First-principles data

formula & symmetry & case & theory & single-atom (Einstein) wavenumber (stiffest axis, with all other atoms held) [cm-1] & single-atom (Einstein) wavenumber (middle axis, with all other atoms held) [cm-1] & single-atom (Einstein) wavenumber (softest axis, with all other atoms held) [cm-1] \\
\hline
diamond cubic Si & Fd-3m & N on Si's site, charge 0, C3v symmetry, atom: the defect's N, with 3 Si as neighbours & r²SCAN & 597 & 591 & 311 \\